Computed values

PBEsol gives triclinic FeN4 (P-1, No. 2) a net magnetization of 0.02 Bohr magnetons per atom. BLYP gives a (110)-oriented monoclinic Ca3Al2Ge4 surface (C2/m, No. 12) (slab thickness = 11.5 Å) a vacuum work function of 2.76 eV. HSE06 predicts that a (110)-oriented cubic ZrRhAs surface (F-43m, No. 216) (slab thickness = 8.5 Å) has an EA of 3.47 eV. WC gives a neutral O interstitial in Pd3Cu5 (Cmmm) (32-atom cell, Pd-rich) (remark: doubtful: it includes the strain energy of another functional's geometry) a formation enthalpy of -0.17 eV. r²SCAN gives tetragonal Hf4NbC5 (I4/m, No. 87) an average volume per atom of 12.2 Å³/atom. r²SCAN+rVV10 predicts that β′-MoO3 has a formation enthalpy of -2.09 eV per atom. Experiment gives MoO3 (Pnma) a formation enthalpy of -746.1 kJ/mol (298 K). PBEsol predicts that LaAl3O6 (C2/c) has a theoretical E_g (direct) of 4.052 eV. PBEsol predicts that tetragonal NdNi2P2 (I4/mmm, No. 139) has a spin polarisation near the Fermi level of 70.67 % and a highest spin magnetic moment among all atomic sites of 3.082 μ_B. r²SCAN+D3(BJ)+SOC gives a neutral Rh vacancy defect in tetragonal SrRh4Si3 (P4/mmm, No. 123) (cell size N_atoms = 32) a DOS within ~0.4 eV of E_F of 0.371 states/eV per atom. optB88-vdW predicts that Ta incorporated on the Y sublattice (13-fold site) in orthorhombic Y6Co2Zn (Immm, No. 71) (sublattice concentration 1/24) (remark: doubtful: it includes the strain energy of another functional's geometry) has a substitution energy E_sub of 1.09 eV. r²SCAN gives a neutral P vacancy defect in tetragonal CaCo4P2 (P42/mnm, No. 136) (cell size N_atoms = 28) a spin polarisation near the Fermi level of -35.37 % and a highest spin magnetic moment among all atomic sites of 1.681 μ_B. HSE06 predicts that a (010) film of YPt2In (about 9 Å thick (on the ordered crystal's own axes), with Ga for the outermost In) has a vacuum work function of 4.02 eV. HSE06 predicts that Zn incorporated on the Ga sublattice (next to 3 As and 1 Sb) in triclinic In2GaAs2Sb (P1, No. 1) (sublattice concentration 1/6) has a theoretical HOMO-LUMO gap of 0.000 eV. r²SCAN predicts that Br incorporated on the N sublattice (site 2 of 2) in 413 MAX phase Ti4AlN3 (with 4.17% bromine) (remark: doubtful: the moment doesn't fit the electron count, so bands are partly filled on this k-mesh) has a cell spin magnetic moment of 1.871 μ_B and a highest spin magnetic moment among all atomic sites of 0.085 μ_B. HSE06 predicts that a (010)-oriented orthorhombic VNbO4 surface (Pbcn, No. 60) (slab thickness = 5.7 Å) has a highest spin magnetic moment among all atomic sites of 1.538 μ_B. PBEsol+SOC predicts that C49 HfSi2 (Cmcm) has a DOS within ~0.4 eV of E_F of 0.281 states/eV per atom. PBEsol gives neutral Se on the S site (next to 2 Hf and 1 Ti) in a sheet of Hf2TiS4Se2 (cell size N_atoms = 27) an EA of 5.48 eV. optB88-vdW predicts that Ti3GaC (C2/m) has a DOS within ~0.4 eV of E_F of 0.805 states/eV per atom. PBEsol gives Ga substituting for Ge in Y3NiAl3Ge2 (P31m) (1 in 6) a DOS within ~0.4 eV of E_F of 0.434 states/eV per atom. HSE06 gives Sb incorporated on the Te sublattice (site 6 of 7) in rhombohedral Mg2Cd5Te7 (R3m, No. 160) (sublattice concentration 1/21) (remark: doubtful) a theoretical largest energy gap near the Fermi level of 1.474 eV, a cell spin magnetic moment of 0.000 μ_B and a highest spin magnetic moment among all atomic sites of 0.000 μ_B. PBEsol predicts that a (10-10)-oriented hexagonal TaNiSi surface (P-62m, No. 189) (slab thickness = 21.2 Å) has a surface formation energy of 3.04 J m-2. HSE06+D3(BJ) gives rhombohedral Ta3CSe3 (R-3, No. 148) a theoretical E_gap of 0.00 eV. r²SCAN gives Al substituting for Zn in MgAgZn2 (I4/mmm) (1 in 16) a DOS within ~0.4 eV of E_F of 0.261 states/eV per atom. N12-SX predicts that a (10-10)-oriented rhombohedral RbTlI2 surface (R-3m, No. 166) (slab thickness = 7.2 Å) has a theoretical E_g (direct) of 3.134 eV. LDA gives tetragonal YMoO4 (I41/amd, No. 141) (remark: doubtful: it includes the strain energy of another functional's geometry) a formation enthalpy of -2.78 eV per atom. PBEsol predicts that Cd incorporated on the Ca sublattice in tetragonal CaFeCoC2 (I-4m2, No. 119) (sublattice concentration 1/5) has a substitution energy E_sub of 2.98 eV. PBEsol gives a neutral B vacancy in MgRh2PdB (P4/mmm) (30-atom cell) a DOS within ~0.4 eV of E_F of 0.881 states/eV per atom. r²SCAN predicts that the (100) surface of YbGa2Al2 (I4/mmm) (6.2 Å film) has a mean nearest-neighbor separation of 2.667 Å, a geometric slab thickness excluding atomic radii of 4.476 Å and a minimum nearest-neighbour distance of 2.478 Å. MACE-MPA-0 (machine-learned potential) predicts that Ti2Cr2C3 (R-3m) (remark: doubtful: the cell is unstable against strain in DFT) has an incompressibility of 204 GPa. PBEsol predicts that tetragonal MgCd2Hg2S5 (I-4m2, No. 119) has a lowest optical phonon frequency at Γ (imaginary shown as negative) of 26.00 cm⁻¹. HSE06 gives trigonal Zr5Te6 (P-3m1, No. 164) a DOS within ~0.4 eV of E_F of 0.418 states/eV per atom. r²SCAN gives orthorhombic NaO (Immm, No. 71) a theoretical E_g (direct) of 2.787 eV.